DFT results

DFT (LDA) gives rhombohedral GaIn3O6 (R3) (remark: doubtful: it includes the strain energy of another functional's geometry) a formation energy of -1.94 eV per atom.
DFT-r2SCAN predicts that SrZrO3 (P4mm) (remark: doubtful: it includes the strain energy of another functional's geometry) has a formation energy of -3.60 eV per atom. When SrZrO3 (Pnma) is measured, the formation enthalpy is -1767.3 kJ/mol (298 K).
DFT-r2SCAN predicts that NbMoO5 (Amm2) (remark: doubtful: it includes the strain energy of another functional's geometry) has a formation energy of -2.49 eV per atom.
DFT (LDA) gives KGaF4 (I-4m2) (remark: doubtful: it includes the strain energy of another functional's geometry) a formation energy of -2.81 eV per atom.
r2SCAN+rVV10 predicts that Mn3Ga (Pm-3n) (remark: not the ground state; doubtful: it includes the strain energy of another functional's geometry) has a formation energy of 0.20 eV per atom.
DFT-PBE gives trigonal HgO2Zn (P3m1) a formation energy of -0.76 eV per atom.
DFT-PBE predicts that tetragonal O3W (P-421m) has a formation energy of -2.17 eV per atom. As measured, O3W (monoclinic, P21/c) has a formation enthalpy of -842.7 kJ/mol (298 K).
DFT-r2SCAN predicts that trigonal In3N4Sc (P3m1) (remark: doubtful: it includes the strain energy of another functional's geometry) has a formation energy of -0.54 eV per atom.
DFT-r2SCAN gives tetragonal CaO3SnZn (P4mm) (remark: doubtful: it includes the strain energy of another functional's geometry) a formation energy of -1.83 eV per atom.
DFT-PBE gives rhombohedral ClMn2P (R-3m) a formation energy of -0.37 eV per atom.
DFT-PBEsol gives monoclinic Ag3Cu3Sn2 (Pm) a formation energy of 0.02 eV per atom.
PBE+D3(BJ) predicts that cubic Mg3S4Zn (Pm-3m) has a formation energy of -1.36 eV per atom.
DFT-PBEsol predicts that monoclinic Nb2P3Ta (Cm) has a formation energy of -1.07 eV per atom.
PBE+D4 gives monoclinic AsIn2P (Cm) (remark: doubtful: it includes the strain energy of another functional's geometry) a formation energy of -0.20 eV per atom.
DFT-PBEsol predicts that tetragonal O6PbSr2Ti (P4/mmm) has a formation energy of -2.38 eV per atom.
PET-OMat-S (machine-learned potential) gives SnPb3Te4 (R3m) a formation energy of -0.38 eV per atom.